formula, case, method, remark, result
OH-terminated amorphous SiO2 (4.1 OH nm⁻²), "reaction [C4H9O3P]H* + RuO4 → [C4H9O3P]ORuO2(OH)* at a full inhibitor layer of butylphosphonic acid (bound by BuPO3H2 + OH* → PC4H10O3* + H2O; 3.4 per nm²), A = 1.45 nm², P = 10 Pa", transition-state theory on optB88-vdW//r2SCAN+rVV10, not checked against measurements; one patch of a glass that a learned potential made; the slab has a lower form; with estimated vibrations, "lg(r_net / s⁻¹) per site, competing pathways excluded, T = 150 °C -5.0; lg(r_net / s⁻¹) per site, competing pathways excluded, T = 250 °C -3.9; lg(r_net / s⁻¹) per site, competing pathways excluded, T = 350 °C -3.9"
clean (111) surface of copper, "reaction Hf(NO3)4 → HfN4O12* (with its ring open) at a full inhibitor layer of aniline (bound by aniline → C6H6N* + ½ H2; 5.4 per nm²), less one molecule per cell,, A = 1.48 nm², P = 10 Pa", transition-state theory on r2SCAN+rVV10, "not checked against measurements; from a constrained structure, not a true saddle; the product can fall back, so it assumes a further step that takes 1 s; the top may be a constrained point on the way into the layer; with estimated vibrations", "lg(r_net / s⁻¹) per site, competing pathways excluded, T = 150 °C -12.5; lg(r_net / s⁻¹) per site, competing pathways excluded, T = 250 °C -10.3; lg(r_net / s⁻¹) per site, competing pathways excluded, T = 350 °C -10.1"
OH-terminated amorphous Al2O3 (7.2 OH nm⁻²), "reaction Mo(CO)6 → Mo(CO)5* + CO at a full inhibitor layer of iodoethane (bound by EtI + H* → C2H5* + HI; 4.5 per nm²), less one molecule per cell,, A = 1.11 nm², P = 10 Pa", transition-state theory on HSE06-D3(BJ)//r2SCAN+rVV10, not checked against measurements; an unconfirmed saddle; one patch of a glass that a learned potential made; the separated products may be too high; the slab has a lower form; with estimated vibrations, "lg(r_net / s⁻¹) per site, competing pathways excluded, T = 150 °C -10.2; lg(r_net / s⁻¹) per site, competing pathways excluded, T = 250 °C -8.4; lg(r_net / s⁻¹) per site, competing pathways excluded, T = 350 °C -7.1"
clean (0001) surface of ruthenium, "reaction HfCp(OMe)3 → C8H13HfO3* + H* (by C-H scission; HfCp(OMe)3 = (cyclopentadienyl)trimethoxohafnium) at a full inhibitor layer of aniline (bound by aniline → C6H6N* + ½ H2; 1.9 per nm²), A = 1.57 nm², P = 10 Pa", transition-state theory on optB88-vdW//r2SCAN+rVV10, not checked against measurements; assumes that the H is carried off; with estimated vibrations, "lg(r_net / s⁻¹) per site, competing pathways excluded, T = 150 °C 0.0; lg(r_net / s⁻¹) per site, competing pathways excluded, T = 250 °C -1.2; lg(r_net / s⁻¹) per site, competing pathways excluded, T = 350 °C -1.9"
OH-terminated amorphous TiO2 (4.1 OH nm⁻²), "reaction [C4H9S]* + HfCl4 → Cl* + [C4H9S]HfCl3 at a full inhibitor layer of butanethiol (bound by BuSH + OH* → C4H9S* + H2O; 2.7 per nm²), A = 1.46 nm², P = 10 Pa", transition-state theory on r2SCAN+rVV10, "not checked against measurements; in the adsorbed product the ligand only bridges to the surface; no saddle was found; one patch of a glass that a learned potential made; the product can fall back, so it assumes a further step that takes 1 s; the products lie above the transition state; with estimated vibrations", "lg(r_net / s⁻¹) per site, competing pathways excluded, T = 150 °C -8.0; lg(r_net / s⁻¹) per site, competing pathways excluded, T = 250 °C -4.1; lg(r_net / s⁻¹) per site, competing pathways excluded, T = 350 °C -0.2"
Si(110):H with one Si–H bond per top-layer atom, "reaction Si-H* + SiHCl3 → Si-Cl* + SiH2Cl2, A = 1.25 nm², P = 10 Pa", transition-state theory on HSE06-D3(BJ)//r2SCAN+rVV10, r2SCAN+rVV10 missed its lab check on sticking probabilities, "lg(r_net / s⁻¹) per site, competing pathways excluded, T = 150 °C -18.3; lg(r_net / s⁻¹) per site, competing pathways excluded, T = 250 °C -14.8; lg(r_net / s⁻¹) per site, competing pathways excluded, T = 350 °C -12.4; lg(r_net / s⁻¹) per site, competing pathways excluded, T = 450 °C -10.6"
clean (110) surface of molybdenum, "reaction nPrCOOH → C4H7O2* + H* (by C-H scission; nPrCOOH = butanoic acid), A = 1.12 nm², P = 10 Pa", transition-state theory on r2SCAN+rVV10, this method missed its lab check on sticking probabilities; assumes that the H is carried off; with estimated vibrations, "lg(r_net / s⁻¹) per site, competing pathways excluded, T = 150 °C 4.4; lg(r_net / s⁻¹) per site, competing pathways excluded, T = 250 °C 4.4; lg(r_net / s⁻¹) per site, competing pathways excluded, T = 350 °C 4.4; lg(r_net / s⁻¹) per site, competing pathways excluded, T = 450 °C 4.3"
wurtzite CoO(0001) with 5.7 bridging OH per nm² (a model of native cobalt oxide), "reaction C6H6N* + H* → aniline at a full inhibitor layer of aniline (bound by aniline + OH* → C6H6N* + H2O; 3.6 per nm²), lateral cell area: 1.40 nm²", transition-state theory on rev-vdW-DF2//r2SCAN+rVV10, r2SCAN+rVV10 missed its lab check on layers' densities and losses; a lower path may exist; other bonds change too; this method nearly closes the oxide's gap, "lg(r_net / s⁻¹) per site, competing pathways excluded, T = 150 °C 3.5; lg(r_net / s⁻¹) per site, competing pathways excluded, T = 250 °C 6.0; lg(r_net / s⁻¹) per site, competing pathways excluded, T = 350 °C 7.3; lg(r_net / s⁻¹) per site, competing pathways excluded, T = 450 °C 8.1"
OH-terminated amorphous HfO2 (6.7 OH nm⁻²), "reaction O-H* + Ru(tmm)(CO)3 → O-Ru(CO)3(tmm·H)* (Ru(tmm)(CO)3 = tricarbonyl(trimethylenemethane)ruthenium) at a full inhibitor layer of butylphosphonic acid (bound by BuPO3H2 + OH* → PC4H10O3* + H2O; 3.3 per nm²), A = 1.19 nm², P = 10 Pa", transition-state theory on rev-vdW-DF2//r2SCAN+rVV10, "not checked against measurements; a higher saddle may lie on the way; from a constrained structure, not a true saddle; one patch of a glass that a learned potential made; the product can fall back, so it assumes a further step that takes 1 s; with estimated vibrations", "lg(r_net / s⁻¹) per site, competing pathways excluded, T = 150 °C -28.9; lg(r_net / s⁻¹) per site, competing pathways excluded, T = 250 °C -24.0; lg(r_net / s⁻¹) per site, competing pathways excluded, T = 350 °C -22.2"
clean (110) surface of tungsten, "reaction HfCp(NMe2)3 → C11H22HfN3* + H* (by C-H scission; HfCp(NMe2)3 = (cyclopentadienyl)tris(dimethylamido)hafnium) at a full inhibitor layer of benzenethiol (bound by PhSH → C6H5* + S* + ½ H2; 2.0 per nm²), less one molecule per cell,, A = 1.48 nm², P = 10 Pa", transition-state theory on r2SCAN+rVV10, not checked against measurements; assumes that the H is carried off; with estimated vibrations, "lg(r_net / s⁻¹) per site, competing pathways excluded, T = 150 °C 3.8; lg(r_net / s⁻¹) per site, competing pathways excluded, T = 250 °C 3.6; lg(r_net / s⁻¹) per site, competing pathways excluded, T = 350 °C 2.1"
a-Si3N4 surface bearing 4.3 NH2 groups and 4.3 NH groups per nm², "reaction [C4H11N]* + MoCl5 → [C4H11N]·MoCl5 at a full inhibitor layer of butylamine (bound by BuNH2 → C4H11N*; 1.7 per nm²), A = 1.16 nm², P = 10 Pa", transition-state theory on rev-vdW-DF2//r2SCAN+rVV10, not checked against measurements; an unconfirmed saddle; its edge-sharing tetrahedra may be unusually reactive; one patch of a glass that a learned potential made; the slab has a lower form; with estimated vibrations, "lg(r_net / s⁻¹) per site, competing pathways excluded, T = 250 °C 1.5; lg(r_net / s⁻¹) per site, competing pathways excluded, T = 400 °C 3.4; lg(r_net / s⁻¹) per site, competing pathways excluded, T = 550 °C 2.6"
"Cu2O(100) with a bridging OH density of 5.6 nm⁻², as a model of the native oxide on Cu", "reaction O-H* + MoO2Br2 → O-MoO2Br* + HBr, A = 1.43 nm², P = 10 Pa", transition-state theory on optB88-vdW//r2SCAN+rVV10, r2SCAN+rVV10 missed its lab check on sticking probabilities; an electron probably moves on adsorption; its electronic state is in doubt; the path was followed in a higher electronic state, "lg(r_net / s⁻¹) per site, competing pathways excluded, T = 150 °C 4.1; lg(r_net / s⁻¹) per site, competing pathways excluded, T = 250 °C 3.6; lg(r_net / s⁻¹) per site, competing pathways excluded, T = 350 °C 3.0; lg(r_net / s⁻¹) per site, competing pathways excluded, T = 450 °C 2.5"